Computed values

LaPdMnGe2 (space group I-4m2), (100) surface, 8.5 Å film by GGA-PBEsol → surface formation energy 1.53 J/m²
Sr2Ag2Ga (space group C2/c), (100) surface, 10.0 Å film by r²SCAN → vacuum work function 2.43 eV
LaNiGe (space group P4/nmm), neutral La interstitial, 24-atom cell, from the pure elements by GGA-PBEsol → E_f 2.24 eV
tetragonal PtPdCu6 (space group #123), Zn incorporated on the Pd sublattice, 1 in 4 by HSE → density of states within about 0.4 eV of the Fermi energy 0.213 states/eV per atom
monoclinic Nb2WS4Se2 (space group #8), sheet, 1 layer by LDA (remark: doubtful) → vacuum work function 6.13 eV
tetragonal TiPd6In (space group #123), neutral Ti antisite on the Pd site (next to 8 Pd and 4 Ti), 32-atom cell, from the pure elements by HSE (remark: doubtful: it includes the strain energy of another functional's geometry) → E_f 0.19 eV
Zr2VTe6 (space group C2/m) by LDA → calculated electronic band gap 0.00 eV
CaPdIn2, (001) film, about 8 Å thick, with Cd for the outermost In by HSE → density of states within about 0.2 eV of the Fermi energy 0.382 states/eV per atom
BaCuGe3 (space group I4mm) by GGA-PBEsol → cell volume per atom 20.7 Å^3/atom
Co5Ni2Al7 (space group P-1), neutral Al-on-Co antisite (site 1 of 3), 28-atom cell by HSE → density of states within about 0.4 eV of the Fermi energy 0.209 states/eV per atom, spin polarization near the Fermi level 8.33 %, total spin magnetic moment of the cell 8.974 μB, max. atomic spin moment ms 1.285 μB
tetragonal Y2BiO2 (space group #139), Pd incorporated on the Bi sublattice, 1 in 5 by r²SCAN+SOC → density of states within about 0.4 eV of the Fermi energy 0.139 states/eV per atom
tetragonal La4YIn5 (space group #123) by HSE → calculated electronic band gap 0.00 eV